surface of dried amorphous SiO2, with exposed Si atoms under strain and 1.4 free OH per square nanometre, C atom (in C4F6; bonded to 2 F and C, and to O of the surface) of reacted hexafluorobutadiene (inserted into a surface Si-O bond), adsorption density 0.69 nm⁻² | PBEsol ΔSCF on r²SCAN+rVV10 geometries (remark: its lab check passed, but had no case like this; one small patch, and a learned potential made the glass; the surface is metastable, as it has a lower form; other products may be lower) | core-level C 1s binding energy (from the vacuum level of the adsorbate-free surface, calibrated to one measured line) 297.08 eV